Calculated properties

Compound & Case & Method & Remark & Result \\
\hline
the aqueous cleavage of the Si-Ge bond of SiH2(GeH3)-GeH3 (a cluster model of SiGe) by water & 1 further explicit water, in pure water, direct path with no adduct & PBE0-D3(BJ)/SMD//B3LYP-D4 & this method missed its lab check & ΔG of the reactant complex vs. separated reactants (25 °C) 18.7 kJ mol⁻¹; activation free energy with respect to the isolated reactants at 25 °C (Si–Ge scission with Si–O formation and H transfer) 141.6 kJ mol⁻¹; relative Gibbs energy of the post-reaction complex (25 °C, separated reactants as zero) -18.7 kJ mol⁻¹ \\
cleavage of the Si(OH)F-Si back bond (the Si-Si bond) by water with NH$_{3}$ as helper on an edge of a ten-atom Si cluster capped with H, representing a Si(100) face, in aqueous solution & 3 extra explicit H2O, [etchant] = 1 M, associative pathway & PBE0-D3(BJ)/SMD//B3LYP-D4 & this method missed its lab check & ΔG of the reactant complex vs. separated reactants (25 °C) -7.9 kJ mol⁻¹; relative Gibbs energy of TS1 (Si-O bond forming and H transfer, 25 °C, separated reactants taken as zero) 43.3 kJ mol⁻¹; ΔG of the first intermediate (adduct) vs. separated reactants at 25 °C 6.2 kJ mol⁻¹; free energy of the Si–Si cleavage transition state TS2 at 25 °C relative to the reactants at infinite separation 32.5 kJ mol⁻¹; ΔG(separated reactants → Int2) at 25 °C, with the bond cleaved and a new substituent on the central atom 0.1 kJ mol⁻¹; G(TS3, H transfer) − G(isolated reactants) at 25 °C 6.4 kJ mol⁻¹ \\
reaction in which aqueous H$_{2}$O$_{2}$ oxidizes the germanium–germanium bond of the Ge(GeH$_{3}$)(SiH$_{3}$)(OH)-GeH$_{3}$ cluster model for SiGe & 3 additional explicit water molecules, 1 M etchant, single-step oxidation & LC-ωPBE-D3(BJ)/SMD//B3LYP-D4 & this method missed its lab check & ΔG of the reactant complex vs. separated reactants (25 °C) 18.8 kJ mol⁻¹; TS free energy vs. isolated reactants (2 new Ge-O bonds, Ge-Ge and O-O cleaved) at 25 °C 172.5 kJ mol⁻¹; relative Gibbs energy of the post-reaction complex (25 °C, separated reactants as zero) -347.8 kJ mol⁻¹ \\
the aqueous cleavage of the W-O bond of WO2(OH)-OWO2OH (a cluster model of WO3) by acid hydrolysis with H3O⁺ & 4 further explicit waters, etchant at 1 mol/L, hydrolysis & ωB97M-V/C-PCM//B3LYP-D4 & this method missed its lab check; includes the metal's uptake of water; the metal may hold too few waters; forms with a further bridge, which can be much lower, were left out & ΔG of the reactant complex vs. separated reactants (25 °C) -65.0 kJ mol⁻¹; relative Gibbs energy of the post-reaction complex (25 °C, separated reactants as zero) -42.7 kJ mol⁻¹ \\
cleavage of the Si-N bond in Si(NHSiH$_{3}$)(OH)$_{2}$-NHSiH$_{3}$ (Si3N4 cluster model) by aqueous HF in the presence of H$_{3}$PO$_{4}$ & associative mechanism, 3 additional explicit waters, preformed etchant complex at 1 mol/L & PBE0-D3(BJ)/SMD//B3LYP-D4 & this method missed its lab check & ΔG of the reactant complex vs. separated reactants (25 °C) 5.3 kJ mol⁻¹; relative Gibbs energy of TS1 (Si-F bond forming and H transfer, 25 °C, separated reactants taken as zero) 37.7 kJ mol⁻¹; relative Gibbs energy of the intermediate adduct (25 °C, separated reactants taken as zero) -5.0 kJ mol⁻¹; Gibbs free energy of TS2 (Si–N bond cleavage) relative to the separated reactants at 25 °C 4.2 kJ mol⁻¹; relative Gibbs energy of the post-reaction complex (25 °C, separated reactants as zero) -56.1 kJ mol⁻¹ \\
aqueous-phase scission of the silicon–germanium bond in SiH$_{3}$-GeH$_{3}$ (a molecular model for SiGe) by the NH$_{2}$O⁻ ion & 3 extra explicit H2O, [etchant] = 1 M, associative pathway & PBE0-D3(BJ)/SMD//B3LYP-D4 & this method missed its lab check & ΔG of the reactant complex vs. separated reactants (25 °C) 28.1 kJ mol⁻¹; activation free energy from the separated reactants to the first transition state (Si–O bond formation) at 25 °C 33.5 kJ mol⁻¹; ΔG of the first intermediate (adduct) vs. separated reactants at 25 °C 5.9 kJ mol⁻¹; ΔG(separated reactants → Int2) at 25 °C, with the bond cleaved and a new substituent on the central atom 18.1 kJ mol⁻¹; G(TS3, H transfer) − G(isolated reactants) at 25 °C 51.7 kJ mol⁻¹; relative Gibbs energy of the post-reaction complex (25 °C, separated reactants as zero) -44.1 kJ mol⁻¹ \\
the aqueous cleavage of the Si-N bond of Si(CH2SiH3)(OH)2-NHSiH3 (a cluster model of SiCN) by two HF & 3 further explicit waters, etchant at 1 mol/L, its parts already together, associative path & PBE0-D3(BJ)/SMD//B3LYP-D4 & this method missed its lab check & ΔG of the reactant complex vs. separated reactants (25 °C) 15.0 kJ mol⁻¹; activation free energy from the separated reactants to the first transition state (Si–F bond formation) at 25 °C 44.7 kJ mol⁻¹; relative Gibbs energy of the intermediate adduct (25 °C, separated reactants taken as zero) 4.8 kJ mol⁻¹; Gibbs free energy of TS2 (Si–N bond cleavage) relative to the separated reactants at 25 °C 6.3 kJ mol⁻¹; relative Gibbs energy of the post-reaction complex (25 °C, separated reactants as zero) -46.4 kJ mol⁻¹ \\
the aqueous cleavage of the Si-C bond of SiF3-CH=CH2 (a cluster model of a low-k film, as made or after a plasma) by HF & 3 further explicit waters, etchant at 1 mol/L, associative path & DLPNO-CCSD(T)/CBS//B3LYP-D4 plus ωB97M-V/SMD solvation & this method missed its lab check & ΔG of the reactant complex vs. separated reactants (25 °C) 36.8 kJ mol⁻¹; relative Gibbs energy of the intermediate adduct (25 °C, separated reactants taken as zero) 20.9 kJ mol⁻¹; free energy of the second transition state (Si–C bond breaking, 2 hydrogen transfers) with respect to the isolated reactants at 25 °C 119.2 kJ mol⁻¹; relative Gibbs energy of the post-reaction complex (25 °C, separated reactants as zero) -78.4 kJ mol⁻¹ \\